## SiO2 (P21/c)
DFT-PBEsol results
total (electronic + ionic) dielectric constant: 4
experiment: SiO2 (amorphous, silica glass): static permittivity 3.8 (298 K)